Ru(C2H5)Cl3(ads) → RuCl3(ads) + C2H5(ads) on RuAl(100) with Al termination by harmonic transition-state theory on optB88-vdW//rev-vdW-DF2 (remark: the same calculation in rev-vdW-DF2 missed its lab check on barriers; a bond is so stretched that an adsorbate may be little more than its pieces) => log₁₀(k_−1/s⁻¹), reverse step, per site with θ = 1 for each reacting adsorbate, T = 300 °C 3.0
SiH3SiH2SiH2* decomposition to SiH2SiH2* and SiH3* over the Si-terminated (210) facet of TiSi (lattice parameters ordered b < c < a) by harmonic transition-state theory on optB88-vdW//rev-vdW-DF2 (remark: the same calculation in rev-vdW-DF2 missed its lab check on barriers) => log₁₀(k_−1/s⁻¹), reverse step, per site with θ = 1 for each reacting adsorbate, T = 300 °C 6.2
the reaction HCN* → CN* + H* on Si-terminated tetragonal MoSi2(112) by harmonic transition-state theory on optB88-vdW//rev-vdW-DF2 (remark: the same calculation in rev-vdW-DF2 missed its lab check on barriers) => log₁₀(k_−1/s⁻¹), reverse step, per site with θ = 1 for each reacting adsorbate, T = 300 °C 1.0, log10 of the reaction probability per incident gas molecule at 300 °C -1.1
decomposition of adsorbed CH3C to adsorbed CH3 and adsorbed atomic carbon on Al-terminated Al3Ta(110) by harmonic transition-state theory on r2SCAN+rVV10//rev-vdW-DF2 (remark: the same calculation in rev-vdW-DF2 missed its lab check on barriers; a lower minimum than the products' lies just after the saddle) => log₁₀(k_−1/s⁻¹), reverse step, per site with θ = 1 for each reacting adsorbate, T = 300 °C 2.0
scission of surface-bound SiI2CH2CHCH2 into surface-bound CH2CHCH2 and SiI2 on the Ni/Si termination of NiSi(111) by harmonic transition-state theory on optB88-vdW//rev-vdW-DF2 (remark: the same calculation in rev-vdW-DF2 missed its lab check on barriers; the surface itself rearranges; a bond is so stretched that an adsorbate may be little more than its pieces; no saddle was found on the path) => log₁₀(k_−1/s⁻¹), reverse step, per site with θ = 1 for each reacting adsorbate, T = 300 °C -1.7
MoO(NH3)Cl* dissociation to MoOCl* + NH3* on β-Mo2N(001) (Mo/N termination) by harmonic transition-state theory on RPBE//rev-vdW-DF2 (remark: the program warned about an electronic state) => log₁₀(k_−1/s⁻¹), reverse step, per site with θ = 1 for each reacting adsorbate, T = 300 °C 7.0
CH2NH* → CH2* + NH* on the Si-terminated C49-TiSi2(021) surface (a < c < b) by harmonic transition-state theory on RPBE//rev-vdW-DF2 => log₁₀(k_−1/s⁻¹), reverse step, per site with θ = 1 for each reacting adsorbate, T = 300 °C -1.0, log10 of the reaction probability per incident gas molecule at 300 °C -2.5
reaction Al(CH3CH(CH2)CH3)3* → Al(CH3CH(CH2)CH3)2* + CH3CH(CH2)CH3* on Al-terminated θ-CuAl2(001) by harmonic transition-state theory on RPBE//rev-vdW-DF2 (remark: no saddle, as the path falls straight to the products) => log₁₀(k_−1/s⁻¹), reverse step, per site with θ = 1 for each reacting adsorbate, T = 300 °C 4.1, log10 of the reaction probability per incident gas molecule at 300 °C -12.1
reaction Ni(tmeda)(CH3)Cl* + H* → Ni(tmeda)Cl* + CH4* on Al/Ni-terminated NiAl(110), tmeda: tetramethylethylenediamine by harmonic transition-state theory on RPBE//rev-vdW-DF2 => log₁₀(k_−1/s⁻¹), reverse step, per site with θ = 1 for each reacting adsorbate, T = 300 °C -2.5
loss of one H atom from adsorbed CH3CHO to the Cu(111) surface, leaving CH2CHO* and H* by harmonic transition-state theory on RPBE//rev-vdW-DF2 => log₁₀(k_−1/s⁻¹), reverse step, per site with θ = 1 for each reacting adsorbate, T = 300 °C 7.2, log10 of the reaction probability per incident gas molecule at 300 °C -17.4
SiClI_ad → SiI_ad + Cl_ad on IrSi (011) (Si-terminated, axes b < a < c) by harmonic transition-state theory on r2SCAN+rVV10//rev-vdW-DF2 (remark: the same calculation in rev-vdW-DF2 missed its lab check on barriers; an adsorbate has partly split) => log₁₀(k_−1/s⁻¹), reverse step, per site with θ = 1 for each reacting adsorbate, T = 300 °C 8.7
Si–Br bond scission in adsorbed SiBr on Mo(110) with a Si precoverage of 14.3 × 10^14 cm⁻², surface cell area 1.12 nm² by harmonic transition-state theory on r2SCAN+rVV10//rev-vdW-DF2 (remark: the same calculation in rev-vdW-DF2 missed its lab check on clean surfaces' barriers; the surface itself rearranges; the layer rearranges into a higher form than its reference, and a lower one may exist; a lower path, on which other bonds change too, may exist) => log₁₀(k_−1/s⁻¹), reverse step, per site with θ = 1 for each reacting adsorbate, T = 300 °C 3.3
C6* (chain) → 2 CCC* on Si-terminated NiSi2(111), chain-C6: a chain of bare carbon atoms by harmonic transition-state theory on r2SCAN+rVV10//rev-vdW-DF2 (remark: the same calculation in rev-vdW-DF2 missed its lab check on barriers; a much lower path may exist) => log₁₀(k_−1/s⁻¹), reverse step, per site with θ = 1 for each reacting adsorbate, T = 300 °C 4.7
the reaction Al(CH3CH(CH2)CH3)2Cl* → Al(CH3CH(CH2)CH3)Cl* + CH3CH(CH2)CH3* on Al/Rh-terminated RhAl(110) by harmonic transition-state theory on r2SCAN+rVV10//rev-vdW-DF2 (remark: the same calculation in rev-vdW-DF2 missed its lab check on barriers) => log₁₀(k_−1/s⁻¹), reverse step, per site with θ = 1 for each reacting adsorbate, T = 300 °C 7.9, log10 of the reaction probability per incident gas molecule at 300 °C 0.0
loss of one Cl atom from adsorbed Nb(CH3)Cl2 to the surface, forming Nb(CH3)Cl* and Cl*, on Si-terminated NbSi2(10-12) by harmonic transition-state theory on RPBE//rev-vdW-DF2 => log₁₀(k_−1/s⁻¹), reverse step, per site with θ = 1 for each reacting adsorbate, T = 300 °C 7.8
HCl(ads) → Cl(ads) + H(ads) on Ir(111) with 6.8 Cl atoms per nm² preadsorbed, surface cell area 1.03 nm² by harmonic transition-state theory on optB88-vdW//rev-vdW-DF2 (remark: the same calculation in rev-vdW-DF2 missed its lab check on clean surfaces' barriers) => log₁₀(k_−1/s⁻¹), reverse step, per site with θ = 1 for each reacting adsorbate, T = 300 °C 5.5
reaction Ru(dmbd)(CO)3* + O* → Ru(CO)3* + CH3C(CH2)C(CH2)(CH3)O* on Ru(0001), dmbd: 2,3-dimethylbutadiene by harmonic transition-state theory on rev-vdW-DF2 (remark: this method missed its lab check on barriers; only an estimate, as no saddle converged) => log₁₀(k_−1/s⁻¹), reverse step, per site with θ = 1 for each reacting adsorbate, T = 300 °C 1.4
Al(C2H5)2* + TiI4* ⟶ Al(C2H5)2I* + TiI3* step at the Al-terminated γ-TiAl (110) slab by harmonic transition-state theory on r2SCAN+rVV10//rev-vdW-DF2 (remark: the same calculation in rev-vdW-DF2 missed its lab check on barriers; the saddle has no imaginary mode on a rigid slab; the energy of spin polarization is rev-vdW-DF2's; the program warned about an electronic state; close to its periodic image, so may depend on the cell's size; the slab's lower magnetic state isn't used; a reactant or product has no intact minimum) => log₁₀(k_−1/s⁻¹), reverse step, per site with θ = 1 for each reacting adsorbate, T = 300 °C 12.6
splitting of surface-bound TaH into adsorbed tantalum and hydrogen atoms on Si-terminated TaSi2(10-12) by harmonic transition-state theory on optB88-vdW//rev-vdW-DF2 (remark: the same calculation in rev-vdW-DF2 missed its lab check on barriers) => log₁₀(k_−1/s⁻¹), reverse step, per site with θ = 1 for each reacting adsorbate, T = 300 °C 11.1
WOF2(a) → WF2(a) + O(a) on the Si-terminated (112) face of the tetragonal polymorph of WSi2 by harmonic transition-state theory on rev-vdW-DF2 (remark: this method missed its lab check on barriers; the surface itself rearranges) => log₁₀(k_−1/s⁻¹), reverse step, per site with θ = 1 for each reacting adsorbate, T = 300 °C 3.6
scission of surface-bound CH3C(C)NC into surface-bound CH3CC and CN on the Al/Co termination of CoAl(110) by harmonic transition-state theory on RPBE//rev-vdW-DF2 => log₁₀(k_−1/s⁻¹), reverse step, per site with θ = 1 for each reacting adsorbate, T = 300 °C 3.7
elementary step SiHCl3* → SiCl3* + H* at the Co/Si-terminated (110) surface of CoSi2 by harmonic transition-state theory on optB88-vdW//rev-vdW-DF2 (remark: the same calculation in rev-vdW-DF2 missed its lab check on barriers; it probably has a faster way to split; no saddle was found on the path) => log₁₀(k_−1/s⁻¹), reverse step, per site with θ = 1 for each reacting adsorbate, T = 300 °C 6.6, log10 of the reaction probability per incident gas molecule at 300 °C 0.0
the reaction AlHCl2* → AlCl2* + H* on Rh(111) by harmonic transition-state theory on r2SCAN+rVV10//rev-vdW-DF2 (remark: the same calculation in rev-vdW-DF2 missed its lab check on barriers; the slab's lower magnetic state isn't used) => log₁₀(k_−1/s⁻¹), reverse step, per site with θ = 1 for each reacting adsorbate, T = 300 °C 13.0, log10 of the reaction probability per incident gas molecule at 300 °C 0.0
surface dissociation step Si2Cl6(ad) → 2 SiCl3(ad) on CoSi(100), Co/Si termination by harmonic transition-state theory on RPBE//rev-vdW-DF2 => log₁₀(k_−1/s⁻¹), reverse step, per site with θ = 1 for each reacting adsorbate, T = 300 °C -4.1, log10 of the reaction probability per incident gas molecule at 300 °C -10.3
the reaction Al(CH3)2F* → Al(CH3)2* + F* on W(110) by harmonic transition-state theory on rev-vdW-DF2 (remark: this method missed its lab check on barriers) => log₁₀(k_−1/s⁻¹), reverse step, per site with θ = 1 for each reacting adsorbate, T = 300 °C 11.4, log10 of the reaction probability per incident gas molecule at 300 °C 0.0
scission of SiCl3I* into SiCl2I* and Cl* on the (100) face of the δ phase of Ni2Si terminated by Ni (axes b < a < c) by harmonic transition-state theory on r2SCAN+rVV10//rev-vdW-DF2 (remark: the same calculation in rev-vdW-DF2 missed its lab check on barriers; a bond is so stretched that an adsorbate may be little more than its pieces; the saddle is mainly another motion than the bond's breaking) => log₁₀(k_−1/s⁻¹), reverse step, per site with θ = 1 for each reacting adsorbate, T = 300 °C -4.0
dissociation of an adsorbed C6 chain into CCCC* and C2* on the Al/Sc-terminated Al3Sc(111) surface, chain-C6: a chain of bare carbon atoms by harmonic transition-state theory on optB88-vdW//rev-vdW-DF2 (remark: the same calculation in rev-vdW-DF2 missed its lab check on barriers; the surface itself rearranges) => log₁₀(k_−1/s⁻¹), reverse step, per site with θ = 1 for each reacting adsorbate, T = 300 °C 1.6
reaction TiHBr3* + H* → TiBr3* + H2* on Al-terminated Al3Ti(110) by harmonic transition-state theory on r2SCAN+rVV10//rev-vdW-DF2 (remark: the same calculation in rev-vdW-DF2 missed its lab check on barriers; may include the slab's own magnetism; the program warned about an electronic state; the saddle is only one stage's, and another may be higher; DFT didn't follow the whole path) => log₁₀(k_−1/s⁻¹), reverse step, per site with θ = 1 for each reacting adsorbate, T = 300 °C 6.3